Relaxed structures from a DFT study of a neutral Te atom on Si's site in clean Si(001)-2×1, with its top layer of Ge

They can include metastable forms and reference structures, such as a clean host or a free molecule. Learned potentials proposed many of the starting structures, and made any amorphous part.

A slab (Ge16H32Si207Te), relaxed in r2SCAN+rVV10 with the first 64 atoms held:
256
Lattice="15.3748 0 0 0 15.3748 0 0 0 32.5" pbc="T T F"
H 1.133 1.922 6
H 2.711 1.922 6
H 4.977 1.922 6
H 6.554 1.922 6
H 8.82 1.922 6
H 10.398 1.922 6
H 12.664 1.922 6
H 14.242 1.922 6
H 1.133 5.766 6
H 2.711 5.766 6
H 4.977 5.766 6
H 6.554 5.766 6
H 8.82 5.766 6
H 10.398 5.766 6
H 12.664 5.766 6
H 14.242 5.766 6
H 1.133 9.609 6
H 2.711 9.609 6
H 4.977 9.609 6
H 6.554 9.609 6
H 8.82 9.609 6
H 10.398 9.609 6
H 12.664 9.609 6
H 14.242 9.609 6
H 1.133 13.453 6
H 2.711 13.453 6
H 4.977 13.453 6
H 6.554 13.453 6
H 8.82 13.453 6
H 10.398 13.453 6
H 12.664 13.453 6
H 14.242 13.453 6
Si 0 1.922 6.968
Si 3.844 1.922 6.968
Si 7.687 1.922 6.968
Si 11.531 1.922 6.968
Si 0 5.766 6.968
Si 3.844 5.766 6.968
Si 7.687 5.766 6.968
Si 11.531 5.766 6.968
Si 0 9.609 6.968
Si 3.844 9.609 6.968
Si 7.687 9.609 6.968
Si 11.531 9.609 6.968
Si 0 13.453 6.968
Si 3.844 13.453 6.968
Si 7.687 13.453 6.968
Si 11.531 13.453 6.968
Si 0 0 8.327
Si 3.844 0 8.327
Si 7.687 0 8.327
Si 11.531 0 8.327
Si 0 3.844 8.327
Si 3.844 3.844 8.327
Si 7.687 3.844 8.327
Si 11.531 3.844 8.327
Si 0 7.687 8.327
Si 3.844 7.687 8.327
Si 7.687 7.687 8.327
Si 11.531 7.687 8.327
Si 0 11.531 8.327
Si 3.844 11.531 8.327
Si 7.687 11.531 8.327
Si 11.531 11.531 8.327
Si 1.922 0 9.682
Si 5.766 0 9.686
Si 9.609 0 9.682
Si 13.453 0 9.685
Si 1.922 3.843 9.682
Si 5.765 3.843 9.687
Si 9.609 3.843 9.682
Si 13.453 3.843 9.687
Si 1.922 7.688 9.682
Si 5.766 7.687 9.687
Si 9.609 7.687 9.682
Si 13.453 7.687 9.687
Si 1.922 11.532 9.682
Si 5.765 11.532 9.687
Si 9.609 11.532 9.682
Si 13.453 11.531 9.687
Si 1.921 1.922 11.039
Si 5.765 1.921 11.048
Si 9.61 1.921 11.039
Si 13.453 1.92 11.047
Si 1.92 5.765 11.037
Si 5.765 5.765 11.047
Si 9.611 5.765 11.037
Si 13.453 5.765 11.048
Si 1.92 9.61 11.038
Si 5.765 9.61 11.047
Si 9.611 9.61 11.038
Si 13.453 9.609 11.048
Si 1.921 13.453 11.038
Si 5.765 13.454 11.048
Si 9.61 13.453 11.038
Si 13.453 13.454 11.047
Si 0.005 1.92 12.402
Si 3.837 1.92 12.402
Si 7.693 1.919 12.401
Si 11.527 1.918 12.401
Si 0.005 5.765 12.403
Si 3.837 5.764 12.4
Si 7.694 5.763 12.4
Si 11.526 5.765 12.402
Si 0.005 9.61 12.403
Si 3.837 9.611 12.4
Si 7.694 9.611 12.4
Si 11.526 9.61 12.403
Si 0.004 13.455 12.402
Si 3.837 13.456 12.401
Si 7.693 13.455 12.401
Si 11.527 13.456 12.401
Si 0.006 0 13.764
Si 3.832 0 13.764
Si 7.695 0 13.763
Si 11.521 0 13.765
Si 0.006 3.842 13.76
Si 3.834 3.842 13.759
Si 7.7 3.842 13.759
Si 11.529 3.841 13.758
Si 0.004 7.687 13.761
Si 3.828 7.688 13.756
Si 7.698 7.687 13.755
Si 11.523 7.687 13.761
Si 0.006 11.533 13.76
Si 3.834 11.533 13.759
Si 7.7 11.533 13.76
Si 11.529 11.534 13.758
Si 1.919 0 15.143
Si 5.763 0 15.103
Si 9.606 -0.001 15.143
Si 13.452 0 15.106
Si 1.921 3.834 15.135
Si 5.767 3.834 15.097
Si 9.616 3.832 15.132
Si 13.454 3.842 15.107
Si 1.918 7.688 15.138
Si 5.763 7.687 15.089
Si 9.607 7.687 15.137
Si 13.451 7.688 15.107
Si 1.921 11.542 15.135
Si 5.767 11.541 15.097
Si 9.617 11.542 15.133
Si 13.454 11.534 15.107
Si 5.764 5.765 16.435
Si 5.764 9.61 16.436
Si 1.919 1.92 16.513
Si 5.765 1.919 16.459
Si 9.612 1.919 16.512
Si 13.454 1.921 16.459
Si 1.901 5.758 16.497
Si 9.629 5.756 16.494
Si 13.451 5.765 16.457
Si 1.901 9.617 16.496
Si 9.629 9.617 16.494
Si 13.451 9.611 16.458
Si 1.919 13.455 16.514
Si 5.766 13.456 16.46
Si 9.612 13.454 16.514
Si 13.454 13.455 16.459
Si 3.871 1.913 17.843
Si 7.66 1.914 17.842
Si 11.561 1.919 17.845
Si 15.346 1.921 17.848
Si 3.867 5.718 17.812
Si 7.664 5.712 17.807
Si 15.341 9.617 17.85
Si 3.866 9.658 17.811
Si 7.664 9.659 17.806
Si 3.872 13.463 17.844
Si 7.659 13.458 17.844
Si 11.561 13.458 17.846
Si 15.346 13.453 17.849
Si 11.561 5.764 17.851
Si 15.341 5.758 17.851
Si 11.561 9.612 17.851
Si 7.856 7.685 19.044
Si 3.7 7.688 19.069
Si 3.898 0.001 19.22
Si 7.664 0 19.211
Si 11.59 0.001 19.212
Si 15.348 0 19.205
Si 3.857 3.828 19.211
Si 7.642 3.828 19.219
Si 11.565 3.84 19.202
Si 15.315 3.839 19.216
Si 11.595 7.688 19.212
Si 15.322 7.688 19.195
Si 3.856 11.548 19.212
Si 7.642 11.544 19.22
Si 11.566 11.536 19.202
Si 15.315 11.535 19.216
Si 1.933 0.001 20.489
Si 9.628 0.002 20.486
Si 1.902 3.835 20.492
Si 9.606 3.834 20.483
Si 1.878 7.69 20.521
Si 9.654 7.687 20.526
Si 1.901 11.543 20.494
Si 9.607 11.542 20.483
Si 5.74 3.789 20.641
Si 5.739 11.583 20.643
Si 5.79 -0.001 20.657
Si 13.477 0.001 20.651
Si 13.429 3.843 20.66
Te 5.793 7.686 20.693
Si 13.47 7.689 20.666
Si 13.429 11.534 20.66
Si 1.924 1.917 21.828
Si 9.615 1.921 21.824
Si 9.593 5.744 21.83
Si 1.912 5.751 21.827
Si 1.912 9.628 21.827
Si 9.595 9.633 21.825
Si 1.924 13.46 21.832
Si 9.615 13.457 21.825
Si 13.455 1.918 22.044
Si 13.447 5.764 22.049
Si 13.447 9.612 22.049
Si 13.456 13.46 22.044
Si 5.769 1.899 22.074
Si 5.766 13.475 22.073
Si 5.733 5.519 22.244
Si 5.735 9.853 22.248
Si 3.759 1.788 23.325
Si 11.461 1.786 23.311
Si 0.076 2.042 23.308
Si 7.778 2.049 23.318
Si 0.073 5.638 23.312
Si 11.441 5.884 23.309
Si 11.441 9.49 23.307
Si 0.073 9.734 23.314
Si 0.075 13.33 23.311
Si 7.778 13.328 23.316
Si 3.759 13.59 23.325
Si 11.461 13.588 23.309
Si 7.801 5.612 23.367
Si 3.7 5.89 23.369
Si 3.701 9.491 23.37
Si 7.801 9.766 23.367
Ge 8.633 0.001 24.126
Ge 10.617 3.83 24.133
Ge 10.619 11.547 24.135
Ge 0.928 15.373 24.129
Ge 2.887 3.817 24.165
Ge 0.907 7.685 24.152
Ge 8.582 7.688 24.173
Ge 2.885 11.563 24.167
Ge 3.296 0.003 24.933
Ge 11.002 0 24.917
Ge 0.513 3.837 24.914
Ge 10.967 7.689 24.903
Ge 0.511 11.534 24.917
Ge 8.252 3.809 24.959
Ge 3.277 7.691 24.977
Ge 8.252 11.569 24.959

A slab (Ge16H32Si207Te), relaxed in r2SCAN+rVV10 with the first 64 atoms held:
256
Lattice="15.3748 0 0 0 15.3748 0 0 0 32.5" pbc="T T F"
H 1.133 1.922 6
H 2.711 1.922 6
H 4.977 1.922 6
H 6.554 1.922 6
H 8.82 1.922 6
H 10.398 1.922 6
H 12.664 1.922 6
H 14.242 1.922 6
H 1.133 5.766 6
H 2.711 5.766 6
H 4.977 5.766 6
H 6.554 5.766 6
H 8.82 5.766 6
H 10.398 5.766 6
H 12.664 5.766 6
H 14.242 5.766 6
H 1.133 9.609 6
H 2.711 9.609 6
H 4.977 9.609 6
H 6.554 9.609 6
H 8.82 9.609 6
H 10.398 9.609 6
H 12.664 9.609 6
H 14.242 9.609 6
H 1.133 13.453 6
H 2.711 13.453 6
H 4.977 13.453 6
H 6.554 13.453 6
H 8.82 13.453 6
H 10.398 13.453 6
H 12.664 13.453 6
H 14.242 13.453 6
Si 0 1.922 6.968
Si 3.844 1.922 6.968
Si 7.687 1.922 6.968
Si 11.531 1.922 6.968
Si 0 5.766 6.968
Si 3.844 5.766 6.968
Si 7.687 5.766 6.968
Si 11.531 5.766 6.968
Si 0 9.609 6.968
Si 3.844 9.609 6.968
Si 7.687 9.609 6.968
Si 11.531 9.609 6.968
Si 0 13.453 6.968
Si 3.844 13.453 6.968
Si 7.687 13.453 6.968
Si 11.531 13.453 6.968
Si 0 0 8.327
Si 3.844 0 8.327
Si 7.687 0 8.327
Si 11.531 0 8.327
Si 0 3.844 8.327
Si 3.844 3.844 8.327
Si 7.687 3.844 8.327
Si 11.531 3.844 8.327
Si 0 7.687 8.327
Si 3.844 7.687 8.327
Si 7.687 7.687 8.327
Si 11.531 7.687 8.327
Si 0 11.531 8.327
Si 3.844 11.531 8.327
Si 7.687 11.531 8.327
Si 11.531 11.531 8.327
Si 1.922 0 9.682
Si 5.766 0 9.687
Si 9.609 0 9.682
Si 13.453 0 9.686
Si 1.922 3.843 9.681
Si 5.765 3.843 9.687
Si 9.609 3.843 9.682
Si 13.453 3.843 9.687
Si 1.922 7.687 9.681
Si 5.766 7.687 9.687
Si 9.609 7.687 9.682
Si 13.453 7.687 9.687
Si 1.922 11.532 9.681
Si 5.765 11.532 9.687
Si 9.609 11.532 9.682
Si 13.453 11.532 9.687
Si 1.921 1.922 11.038
Si 5.765 1.921 11.048
Si 9.61 1.921 11.038
Si 13.453 1.92 11.047
Si 1.92 5.765 11.037
Si 5.765 5.765 11.047
Si 9.611 5.765 11.037
Si 13.453 5.766 11.048
Si 1.92 9.61 11.037
Si 5.765 9.609 11.047
Si 9.611 9.61 11.037
Si 13.453 9.609 11.047
Si 1.921 13.453 11.038
Si 5.765 13.454 11.048
Si 9.61 13.453 11.038
Si 13.453 13.454 11.047
Si 0.005 1.92 12.401
Si 3.837 1.92 12.402
Si 7.693 1.919 12.401
Si 11.526 1.919 12.402
Si 0.006 5.765 12.402
Si 3.837 5.764 12.4
Si 7.694 5.763 12.4
Si 11.526 5.765 12.402
Si 0.006 9.61 12.402
Si 3.837 9.611 12.4
Si 7.694 9.611 12.4
Si 11.526 9.61 12.402
Si 0.005 13.455 12.402
Si 3.837 13.455 12.402
Si 7.693 13.455 12.401
Si 11.526 13.456 12.402
Si 0.008 0 13.763
Si 3.831 0 13.764
Si 7.695 0 13.764
Si 11.521 0 13.765
Si 0.007 3.842 13.759
Si 3.835 3.843 13.76
Si 7.7 3.842 13.759
Si 11.529 3.842 13.758
Si 0.004 7.687 13.761
Si 3.827 7.688 13.757
Si 7.698 7.687 13.756
Si 11.523 7.688 13.761
Si 0.007 11.532 13.759
Si 3.835 11.533 13.76
Si 7.7 11.532 13.759
Si 11.529 11.534 13.758
Si 1.919 0 15.144
Si 5.763 0 15.103
Si 9.606 0 15.143
Si 13.453 0 15.104
Si 1.92 3.834 15.135
Si 5.768 3.835 15.097
Si 9.616 3.833 15.134
Si 13.455 3.842 15.105
Si 1.917 7.688 15.139
Si 5.762 7.688 15.089
Si 9.607 7.687 15.137
Si 13.45 7.688 15.107
Si 1.92 11.541 15.135
Si 5.768 11.54 15.097
Si 9.616 11.541 15.134
Si 13.455 11.533 15.105
Si 5.764 5.766 16.436
Si 5.764 9.609 16.437
Si 1.919 1.92 16.514
Si 5.765 1.92 16.459
Si 9.613 1.92 16.513
Si 13.456 1.921 16.456
Si 1.9 5.758 16.498
Si 9.628 5.758 16.496
Si 13.451 5.765 16.457
Si 1.9 9.617 16.497
Si 9.628 9.616 16.495
Si 13.451 9.61 16.457
Si 1.92 13.455 16.515
Si 5.765 13.455 16.458
Si 9.612 13.454 16.513
Si 13.456 13.454 16.456
Si 3.872 1.915 17.844
Si 7.659 1.918 17.843
Si 11.564 1.92 17.842
Si 15.346 1.922 17.848
Si 3.866 5.717 17.812
Si 7.663 5.716 17.811
Si 3.865 9.658 17.812
Si 7.663 9.659 17.81
Si 3.873 13.46 17.844
Si 7.659 13.456 17.843
Si 11.564 13.455 17.842
Si 15.346 13.453 17.848
Si 11.562 5.764 17.852
Si 15.339 5.758 17.852
Si 11.562 9.612 17.852
Si 15.339 9.617 17.852
Si 3.7 7.687 19.068
Si 7.854 7.687 19.057
Si 3.897 0 19.217
Si 7.662 0 19.207
Si 11.597 0 19.203
Si 15.347 0 19.205
Si 3.86 3.829 19.216
Si 7.643 3.83 19.221
Si 11.565 3.838 19.203
Si 15.314 3.839 19.217
Si 11.598 7.688 19.211
Si 15.32 7.688 19.199
Si 3.86 11.546 19.217
Si 7.643 11.544 19.221
Si 11.565 11.537 19.203
Si 15.313 11.536 19.216
Si 1.933 0 20.486
Si 9.633 0 20.469
Si 1.901 3.835 20.493
Si 9.607 3.844 20.483
Si 1.878 7.688 20.521
Si 9.662 7.687 20.529
Si 1.9 11.541 20.492
Si 9.607 11.531 20.484
Si 5.744 3.798 20.648
Si 5.744 11.576 20.649
Si 5.789 0 20.652
Si 13.476 0.001 20.652
Si 13.429 3.844 20.66
Te 5.785 7.687 20.691
Si 13.469 7.688 20.67
Si 13.429 11.531 20.66
Si 1.924 1.916 21.828
Si 9.615 1.917 21.812
Si 9.582 5.746 21.84
Si 1.915 5.75 21.831
Si 1.914 9.626 21.829
Si 9.582 9.628 21.839
Si 1.923 13.46 21.829
Si 9.615 13.458 21.814
Si 13.451 1.918 22.046
Si 13.451 13.458 22.046
Si 5.769 1.899 22.069
Si 13.435 5.763 22.055
Si 13.435 9.613 22.055
Si 5.768 13.476 22.069
Si 5.762 5.524 22.263
Si 5.762 9.851 22.264
Si 3.759 1.789 23.323
Si 11.454 1.794 23.314
Si 0.075 2.041 23.309
Si 7.778 2.05 23.315
Si 0.069 5.643 23.314
Si 11.433 5.908 23.326
Si 11.432 9.47 23.325
Si 0.069 9.73 23.313
Si 0.074 13.332 23.311
Si 7.778 13.325 23.316
Si 3.759 13.589 23.323
Si 11.454 13.583 23.315
Si 7.82 5.681 23.387
Si 3.71 5.886 23.366
Si 3.71 9.493 23.365
Si 7.82 9.695 23.388
Ge 0.933 -0.001 24.125
Ge 8.639 0 24.123
Ge 10.59 3.846 24.121
Ge 10.59 11.532 24.122
Ge 2.887 3.817 24.161
Ge 0.908 7.686 24.152
Ge 2.885 11.561 24.16
Ge 8.428 7.687 24.527
Ge 3.301 0.002 24.931
Ge 11.012 0.002 24.924
Ge 0.513 3.838 24.911
Ge 8.224 3.825 24.938
Ge 10.961 7.689 24.945
Ge 0.51 11.534 24.913
Ge 8.224 11.55 24.939
Ge 3.282 7.69 24.971

A slab (Ge16H32Si207Te), relaxed in r2SCAN+rVV10 with the first 64 atoms held:
256
Lattice="15.3748 0 0 0 15.3748 0 0 0 32.5" pbc="T T F"
H 1.133 1.922 6
H 2.711 1.922 6
H 4.977 1.922 6
H 6.554 1.922 6
H 8.82 1.922 6
H 10.398 1.922 6
H 12.664 1.922 6
H 14.242 1.922 6
H 1.133 5.766 6
H 2.711 5.766 6
H 4.977 5.766 6
H 6.554 5.766 6
H 8.82 5.766 6
H 10.398 5.766 6
H 12.664 5.766 6
H 14.242 5.766 6
H 1.133 9.609 6
H 2.711 9.609 6
H 4.977 9.609 6
H 6.554 9.609 6
H 8.82 9.609 6
H 10.398 9.609 6
H 12.664 9.609 6
H 14.242 9.609 6
H 1.133 13.453 6
H 2.711 13.453 6
H 4.977 13.453 6
H 6.554 13.453 6
H 8.82 13.453 6
H 10.398 13.453 6
H 12.664 13.453 6
H 14.242 13.453 6
Si 0 1.922 6.968
Si 3.844 1.922 6.968
Si 7.687 1.922 6.968
Si 11.531 1.922 6.968
Si 0 5.766 6.968
Si 3.844 5.766 6.968
Si 7.687 5.766 6.968
Si 11.531 5.766 6.968
Si 0 9.609 6.968
Si 3.844 9.609 6.968
Si 7.687 9.609 6.968
Si 11.531 9.609 6.968
Si 0 13.453 6.968
Si 3.844 13.453 6.968
Si 7.687 13.453 6.968
Si 11.531 13.453 6.968
Si 0 0 8.327
Si 3.844 0 8.327
Si 7.687 0 8.327
Si 11.531 0 8.327
Si 0 3.844 8.327
Si 3.844 3.844 8.327
Si 7.687 3.844 8.327
Si 11.531 3.844 8.327
Si 0 7.687 8.327
Si 3.844 7.687 8.327
Si 7.687 7.687 8.327
Si 11.531 7.687 8.327
Si 0 11.531 8.327
Si 3.844 11.531 8.327
Si 7.687 11.531 8.327
Si 11.531 11.531 8.327
Si 1.922 0.001 9.68
Si 5.766 0.001 9.687
Si 9.609 0.001 9.681
Si 13.453 0.001 9.687
Si 1.922 3.844 9.681
Si 5.766 3.843 9.687
Si 9.609 3.843 9.681
Si 13.453 3.843 9.687
Si 1.922 7.685 9.68
Si 5.766 7.686 9.687
Si 9.609 7.686 9.681
Si 13.453 7.686 9.687
Si 1.922 11.532 9.683
Si 5.766 11.532 9.688
Si 9.609 11.532 9.682
Si 13.453 11.532 9.688
Si 1.922 1.922 11.037
Si 5.766 1.922 11.049
Si 9.609 1.922 11.038
Si 13.453 1.923 11.049
Si 1.922 5.765 11.038
Si 5.765 5.765 11.048
Si 9.609 5.765 11.038
Si 13.453 5.765 11.048
Si 1.922 9.606 11.036
Si 5.765 9.608 11.046
Si 9.609 9.608 11.037
Si 13.453 9.608 11.047
Si 1.922 13.457 11.037
Si 5.766 13.455 11.048
Si 9.609 13.455 11.038
Si 13.453 13.455 11.048
Si 0.007 1.922 12.402
Si 3.837 1.921 12.401
Si 7.694 1.922 12.403
Si 11.524 1.923 12.403
Si 0.006 5.764 12.402
Si 3.838 5.764 12.402
Si 7.693 5.763 12.402
Si 11.525 5.763 12.402
Si 0.007 9.605 12.399
Si 3.837 9.605 12.399
Si 7.693 9.607 12.4
Si 11.525 9.608 12.4
Si 0.007 13.458 12.401
Si 3.838 13.459 12.401
Si 7.694 13.457 12.402
Si 11.525 13.457 12.402
Si 3.831 11.531 13.748
Si 0.008 0.005 13.765
Si 3.834 0.005 13.766
Si 7.695 0.003 13.766
Si 11.519 0.003 13.765
Si 0.012 3.843 13.762
Si 3.835 3.842 13.76
Si 7.7 3.843 13.763
Si 11.524 3.844 13.764
Si 0.007 7.684 13.762
Si 3.832 7.684 13.763
Si 7.692 7.685 13.76
Si 11.52 7.685 13.76
Si 0.016 11.53 13.75
Si 7.698 11.531 13.755
Si 11.526 11.532 13.755
Si 1.92 0.003 15.143
Si 5.765 0.006 15.109
Si 9.606 0.005 15.146
Si 13.449 0.007 15.104
Si 1.925 3.842 15.141
Si 5.767 3.835 15.098
Si 9.613 3.84 15.146
Si 13.457 3.838 15.103
Si 1.919 7.685 15.142
Si 5.764 7.681 15.105
Si 9.605 7.683 15.137
Si 13.448 7.681 15.102
Si 1.925 11.531 15.132
Si 5.761 11.534 15.083
Si 9.613 11.536 15.132
Si 13.463 11.533 15.086
Si 5.751 9.616 16.436
Si 13.464 9.613 16.437
Si 5.758 13.446 16.441
Si 13.463 13.451 16.439
Si 1.923 1.925 16.514
Si 5.773 1.928 16.468
Si 9.612 1.926 16.522
Si 13.449 1.925 16.467
Si 1.92 5.763 16.51
Si 5.759 5.752 16.452
Si 9.609 5.766 16.512
Si 13.455 5.758 16.456
Si 1.921 9.612 16.502
Si 9.608 9.61 16.493
Si 1.923 13.45 16.502
Si 9.61 13.453 16.505
Si 3.875 1.925 17.846
Si 15.347 1.924 17.846
Si 7.656 5.734 17.841
Si 11.558 5.741 17.848
Si 3.87 5.761 17.844
Si 15.346 5.759 17.845
Si 3.868 9.617 17.836
Si 11.565 9.643 17.813
Si 15.347 9.614 17.835
Si 7.65 9.65 17.811
Si 7.649 13.448 17.821
Si 3.871 13.451 17.834
Si 11.573 13.456 17.819
Si 15.35 13.451 17.832
Si 7.667 1.934 17.863
Si 11.556 1.931 17.862
Si 7.528 7.706 19.104
Si 11.703 7.708 19.128
Si 3.872 3.845 19.212
Si 15.306 3.843 19.212
Si 3.893 7.692 19.19
Si 15.348 7.69 19.189
Si 3.872 11.534 19.2
Si 7.622 11.542 19.207
Si 11.577 11.545 19.189
Si 15.314 11.533 19.196
Si 3.905 15.371 19.194
Si 7.652 15.358 19.183
Si 11.604 15.362 19.193
Si 15.352 15.37 19.194
Si 7.639 3.846 19.262
Si 11.555 3.844 19.252
Si 9.606 11.539 20.442
Si 9.627 15.267 20.425
Si 1.945 0 20.465
Si 9.599 3.703 20.547
Si 1.899 3.845 20.474
Si 1.935 7.693 20.466
Si 1.902 11.534 20.465
Te 9.606 7.512 20.61
Si 13.436 11.532 20.647
Si 5.786 15.361 20.636
Si 13.486 15.364 20.643
Si 5.739 3.835 20.674
Si 13.434 3.832 20.678
Si 5.755 7.691 20.664
Si 13.502 7.686 20.675
Si 5.74 11.533 20.655
Si 9.642 1.741 21.784
Si 1.922 1.92 21.81
Si 1.916 5.773 21.805
Si 1.914 9.613 21.804
Si 9.618 13.411 21.816
Si 1.923 13.455 21.807
Si 9.59 9.759 21.916
Si 5.756 1.895 22.037
Si 13.447 1.896 22.047
Si 13.444 9.619 22.045
Si 13.454 13.449 22.039
Si 5.77 13.455 22.046
Si 5.744 5.765 22.052
Si 13.444 5.757 22.065
Si 5.759 9.615 22.05
Si 9.648 4.959 22.495
Si 7.787 1.945 23.242
Si 3.765 1.783 23.314
Si 11.439 1.767 23.272
Si 0.076 2.041 23.302
Si 0.08 5.634 23.309
Si 3.746 5.9 23.309
Si 3.754 9.477 23.306
Si 11.457 9.483 23.332
Si 0.072 9.736 23.306
Si 7.741 9.718 23.337
Si 0.078 13.319 23.304
Si 7.778 13.337 23.295
Si 3.768 13.582 23.306
Si 11.46 13.595 23.306
Si 7.671 5.822 23.42
Si 11.523 5.951 23.422
Ge 2.907 3.838 24.119
Ge 0.93 7.686 24.122
Ge 2.903 11.533 24.115
Ge 10.607 11.55 24.107
Ge 0.935 15.368 24.119
Ge 8.671 15.345 24.152
Ge 8.588 7.742 24.296
Ge 10.946 3.823 24.398
Ge 8.445 3.836 24.614
Ge 11.046 0.002 24.928
Ge 0.53 3.835 24.913
Ge 3.31 7.691 24.926
Ge 0.526 11.528 24.916
Ge 8.24 11.544 24.874
Ge 3.312 15.367 24.924
Ge 10.988 7.743 24.983
